| Crystal | Theory | Remark | Thermochemical reaction threshold ΔE(0 K) [eV] |
|---|---|---|---|
| the gas-phase ion-pair formation e⁻ + SnCl3Br → SnCl3⁺ + Br⁻ + e⁻ | r2SCAN-D4//ωB97X-D3(BJ) | not checked against measurements | 8.42 |
| electron-impact fragmentation of GeCl2(OH) gas into the cation GeCl(OH)⁺ and the atomic anion Cl⁻ | B2GP-PLYP-D3(BJ)//ωB97X-D3(BJ) | not checked against measurements | 8.24 |
| gas-phase dissociative ionization e⁻ + TeCl(OEt) → TeCl + OEt⁺ (rearranged) + 2 e⁻ | ωB97M-V//ωB97X-D3(BJ) | not checked against measurements | 8.42 |
| polar dissociation of an isolated Si(CF3)F molecule to SiF⁺ and CF3⁻ by electron impact | PBE0-D3(BJ)//ωB97X-D3(BJ) | not checked against measurements | 8.85 |